| formula | symmetry | theory | result |
|---|---|---|---|
| tetragonal RhFeTeO6 | P42nm | r2SCAN+U and HSE06 | maximum e_33 over all directions 0.51 C m⁻²; maximum longitudinal piezoelectric coefficient d_33* 2.1 pC/N; highest shear-mode piezoelectric charge coefficient 3.5 pC/N; hydrostatic piezoelectric strain coefficient (magnitude) 0.8 pC/N; effective g_33 along the optimum direction 18.8 mV m/N; largest electromechanical coupling k_t² 0.5 % |
| monoclinic SrP3 | C2/m | r2SCAN meta-GGA | √⟨u_a²⟩ of Sr at 298 K 0.090 Å; u_rms(Sr) along b at 298 K 0.114 Å; root-mean-square displacement of strontium along the c axis at 298 K 0.114 Å; √⟨u_a²⟩ of P at 298 K 0.098 Å; u_rms(P) along b at 298 K 0.091 Å; root-mean-square displacement of phosphorus along the c axis at 298 K 0.104 Å |